Simulation summary

| Compound | Space group | Theory | Result |
|---|---|---|---|
| C6H18I2N2 | P2_1/c | r2SCAN with spin–orbit coupling | VB spin splitting 0.00 meV; valence-band spin-splitting constant 0.00 eV Å; spin splitting Δ_CB 0.00 meV; conduction-band spin-splitting coefficient α 0.00 eV Å |
| N2H3I3 | P2_1/m | r2SCAN with spin–orbit coupling | VB spin splitting 0.00 meV; valence-band spin-splitting constant 0.00 eV Å; spin splitting Δ_CB 0.00 meV; conduction-band spin-splitting coefficient α 0.00 eV Å |
| Ag3SF | C2/m | r2SCAN with spin–orbit coupling | VB spin splitting 0.00 meV; valence-band spin-splitting constant 0.00 eV Å; spin splitting Δ_CB 0.00 meV; conduction-band spin-splitting coefficient α 0.00 eV Å |
| BaScO(AsO4) | C2/c | r2SCAN with spin–orbit coupling | VB spin splitting 0.00 meV; valence-band spin-splitting constant 0.00 eV Å; spin splitting Δ_CB 0.00 meV; conduction-band spin-splitting coefficient α 0.00 eV Å |
| Cs4ThMo4O16 | P2/c | r2SCAN with spin–orbit coupling | VB spin splitting 0.00 meV; valence-band spin-splitting constant 0.00 eV Å; spin splitting Δ_CB 0.00 meV; conduction-band spin-splitting coefficient α 0.00 eV Å |
| Rb4MgCdPb2 | C2/m | r2SCAN with spin–orbit coupling | VB spin splitting 0.00 meV; valence-band spin-splitting constant 0.00 eV Å; spin splitting Δ_CB 0.00 meV; conduction-band spin-splitting coefficient α 0.00 eV Å |
| CsSnSeS2 | P-1 | r2SCAN with spin–orbit coupling | VB spin splitting 0.00 meV; valence-band spin-splitting constant 0.00 eV Å; spin splitting Δ_CB 0.00 meV; conduction-band spin-splitting coefficient α 0.00 eV Å |
| Bi3InSe6 | P2_1/m | r2SCAN with spin–orbit coupling | VB spin splitting 0.00 meV; valence-band spin-splitting constant 0.00 eV Å; spin splitting Δ_CB 0.00 meV; conduction-band spin-splitting coefficient α 0.00 eV Å |
| magnesium thioaluminate | I-4 | r2SCAN with spin–orbit coupling | VB spin splitting 5 meV; spin splitting Δ_CB 0.00 meV |
| Na3LiAt4 | Cmmm | r2SCAN with spin–orbit coupling | VB spin splitting 0.00 meV; valence-band spin-splitting constant 0.00 eV Å; spin splitting Δ_CB 0.00 meV; conduction-band spin-splitting coefficient α 0.00 eV Å |
| RhAsTe | Pca2_1 | r2SCAN with spin–orbit coupling | VB spin splitting 88 meV; spin splitting Δ_CB 13 meV |
| C3H7NO4 | Pna2_1 | r2SCAN with spin–orbit coupling | VB spin splitting 2 meV; spin splitting Δ_CB 0.00 meV |
| calcium titanate | Imma | r2SCAN with spin–orbit coupling | VB spin splitting 0.00 meV; valence-band spin-splitting constant 0.00 eV Å; spin splitting Δ_CB 0.00 meV; conduction-band spin-splitting coefficient α 0.00 eV Å |
| rubidium scandium double tungstate | P-3m1 | r2SCAN with spin–orbit coupling | VB spin splitting 0.00 meV; valence-band spin-splitting constant 0.00 eV Å; spin splitting Δ_CB 0.00 meV; conduction-band spin-splitting coefficient α 0.00 eV Å |
| C2H8AsNO6 | P2_1/c | r2SCAN with spin–orbit coupling | VB spin splitting 0.00 meV; valence-band spin-splitting constant 0.00 eV Å; spin splitting Δ_CB 0.00 meV; conduction-band spin-splitting coefficient α 0.00 eV Å |
| NaSrAuSe2 | P2/c | r2SCAN with spin–orbit coupling | VB spin splitting 0.00 meV; valence-band spin-splitting constant 0.00 eV Å; spin splitting Δ_CB 0.00 meV; conduction-band spin-splitting coefficient α 0.00 eV Å |
| CsNaZnH4 | P2_1/m | r2SCAN with spin–orbit coupling | VB spin splitting 0.00 meV; valence-band spin-splitting constant 0.00 eV Å; spin splitting Δ_CB 0.00 meV; conduction-band spin-splitting coefficient α 0.00 eV Å |
| Na3Li2I3Br2 | I4/mmm | r2SCAN with spin–orbit coupling | VB spin splitting 0.00 meV; valence-band spin-splitting constant 0.00 eV Å; spin splitting Δ_CB 0.00 meV; conduction-band spin-splitting coefficient α 0.00 eV Å |
| Sr3B2N4 | P212121 | r2SCAN with spin–orbit coupling | VB spin splitting 4 meV; spin splitting Δ_CB 0.00 meV |
| sulfur tetrabromide | Ama2 | r2SCAN with spin–orbit coupling | VB spin splitting 37 meV; valence-band spin-splitting constant 0.32 eV Å; spin splitting Δ_CB 7 meV; conduction-band spin-splitting coefficient α 0.12 eV Å |
| AcCuAsH | P3m1 | r2SCAN with spin–orbit coupling | VB spin splitting 0.00 meV; spin splitting Δ_CB 2 meV; conduction-band spin-splitting coefficient α 0.23 eV Å |
| SnN2F2 | Cm | r2SCAN with spin–orbit coupling | VB spin splitting 13 meV; spin splitting Δ_CB 0.00 meV; conduction-band spin-splitting coefficient α 0.10 eV Å |
| ScIn2NpO8 | Cmmm | r2SCAN with spin–orbit coupling | VB spin splitting 0.00 meV; valence-band spin-splitting constant 0.00 eV Å; spin splitting Δ_CB 0.00 meV; conduction-band spin-splitting coefficient α 0.00 eV Å |
| Ga2SbTe4 | P4/nnc | r2SCAN with spin–orbit coupling | VB spin splitting 0.00 meV; valence-band spin-splitting constant 0.00 eV Å; spin splitting Δ_CB 0.00 meV; conduction-band spin-splitting coefficient α 0.00 eV Å |